First-principles data

Task: estimate the HSE06 result for interstitial O near the interface of amorphous ZrO2 on amorphous SiO2 (0.6 Å into the amorphous ZrO2 from interface 1, bonded to 2 O at charge +2, bonded to 2 Si + 1 Zr at charge -2) (remark: one site in one model; includes a wider rearrangement of the stack; the defect moves or rebonds away from this site; not converged with the cell's size; an unsure charge correction; its depth differs with its charge; this method missed its lab check; includes rebonding).
Answer: mass-weighted displacement ΔQ between the charge states (+1/-2) 31.5 amu^½ Å

Q: What does RPBE//rev-vdW-DF2 give for the reaction AlH2* → AlH* + H* on Al/Cu-terminated η2-CuAl(001) (axes b < c < a)?
A: The activation barrier from the adsorbed reactant is 0.52 eV.

Task: estimate the r2SCAN molecular dynamics result for the tellurium recoil atom in Sb₂Te₃ (tetradymite structure, bonded to 6 Sb, 140-atom cell at 0 K, at r2SCAN+rVV10's lattice, kicked along [0.09 0.91 -1 -0.23], 41° from pointing at a bonded neighbour, on a line that passes 0.9 Å from the Te atom 4.3 Å ahead, one trajectory after a recoil of 17.2 eV).
Answer: kinetic energy of the struck atom (at 885.48 fs) 0.13 eV and kinetic energy of the struck atom (at 1320.48 fs) 0.14 eV

Q: What does optB88-vdW//rev-vdW-DF2 give for SiI adsorbed on silicon-terminated Mo₃Si(110) after deposition of 17.7 at./nm² of silicon (1.35 nm² cell) (remark: the same calculation in rev-vdW-DF2 missed its lab check on clean surfaces; the surface itself rearranges; the search may have missed a lower arrangement of the layer)?
A: The formation energy (against SiH4(g), HI(g) and H2(g)) is -1.50 eV and the change in adsorption energy from the clean surface (positive if weaker) is 0.02 eV.

Q: What does optB86b-vdW on r2SCAN geometries give for vacancy-mediated vanadium diffusion in cubic RuAl in Pm3̄m (on Al's site, paired with a vacancy of Al, rich limits set by the pure elements or spontaneous vacancies, ignoring other compounds) (remark: the same calculation in r2SCAN missed its lab check; a lower, disordered structure isn't counted; a lower path may be missing; the vacancy wasn't relaxed in its final electronic state; diffusion in real samples may be far faster)?
A: The activation energy of diffusion with equilibrium vacancies (Ru-rich) is 5.90 eV and the activation energy of diffusion with equilibrium vacancies (Al-rich) is 7.15 eV.

Q: What does RPBE on rescaled r2SCAN geometries give for (100) cleavage with Nb replacing Mo atoms at the fracture plane in cubic Mo in Im3̄m (2.52 Nb per nm² or 1 per 4 primitive cells of the plane, neutral cell, cut between atomic planes 1.58 Å apart) (remark: not checked against measurements; may be of another magnetic state)?
A: The relaxed work of separation (both faces together) is 5.93 J/m².

Q: What does r2SCAN give for the Zn interstitial at the a-SiO₂/a-InGaZnO₄ interface, structural model 2 (3.9 Å into the amorphous SiO2 from interface 2, bonded to 3 O at charge +2, unbonded at charge 0) (remark: one site in one model; one charge is only metastable; a lower electronic state wasn't relaxed; not converged with the cell's size; its depth differs with its charge; the same calculation in HSE06 missed its lab check)?
A: The transition level above valence band of amorphous InGaZnO4 (+2/0) is 2.77 eV.

Task: estimate the r2SCAN on HSE06 geometries result for the Hf_Al-Vac_O associate in α-Al₂O₃ in R3̄c (charge -2, spin 1/2, about C1 symmetry, nucleus: Hf with 5 O at 2.10 to 2.33 Å, part of the defect and with the most spin) (remark: hardly checked against measurements for such a metal; the orbital term is left out, and may be large; the isotropic part lacks core polarization).
Answer: isotropic ¹⁷⁷Hf hyperfine coupling a 6.29 MHz and axial ¹⁷⁷Hf hyperfine coupling b (A∥ = a + 2b) -11.5 MHz